phonons alone in r2SCAN, at 300 K gives Ti3Ag7C2 (P-3m1, no. 164) a mean free path of conduction electrons at 300 K with the r2SCAN meta-GGA of 20.8 nm. phonons alone in r2SCAN, at 300 K predicts that Pt2HgCd (I4/mmm, no. 139) has a mean free path of conduction electrons at 300 K with the r2SCAN meta-GGA of 26.1 nm. phonons alone in r2SCAN, at 300 K predicts that Ti3BeB5 (Imma, no. 74) has a mean free path of conduction electrons at 300 K with the r2SCAN meta-GGA of 16.1 nm. phonons alone in r2SCAN, at 300 K predicts that Tb2MgNi6Al9 (P6/mmm, no. 191) has a mean free path of conduction electrons at 300 K with the r2SCAN meta-GGA of 10.4 nm.